DFT results

## Ge2SnTe4 (C2/m, No. 12)
PBEsol results
lowest ω_opt(Γ) (< 0 if imaginary): 47.93 cm⁻¹